First-principles data

formula & space group & case & functional & result \\
\hline
gamma-calcium metaphosphate & - & (10-1) face & r2SCAN meta-GGA & E_surf 0.8 J/m² \\
BaAcSiO3N & Pnma, no. 62 & - & HSE06 hybrid DFT & calculated smallest direct gap 4.10 eV \\